At the DFT (PBEsol) level, the (11-20) surface of AlSnS2 (R-3m) (5.2 Å film) shows a vacuum work function of 5.1 eV. According to DFT (r2SCAN), the CoNiGe2 (010) surface (Pmn21) (film thickness 15.9 Å) has a vacuum work function of 4.8 eV. According to vdW-DF-C09, the AgAl (100) surface (C2/m) (film thickness 12.2 Å) has a vacuum work function of 4.3 eV. At the DFT (PBEsol) level, the (001) surface of Pt2Cu (Cmcm) (3.9 Å film) shows a vacuum work function of 5.5 eV. At the TM level, the CaNi4Ge6 (100) surface (I-42m) (film thickness 9.4 Å) shows a vacuum work function of 4.4 eV. At the DFT (r2SCAN) level, a (010) film of WIrRh (thickness ≈ 9 Å, indices referred to the ordered cell, Co substituted for the outermost Ir) (remark: doubtful) shows a vacuum work function of 4.8 eV. According to r²SCAN+SOC, the (100) surface of Sc2Al3Ge2 (C2/m) (14.4 Å film) has a vacuum work function of 4.0 eV. At the DFT (r2SCAN) level, a sheet of AgP2F12 shows a vacuum work function of 9.8 eV.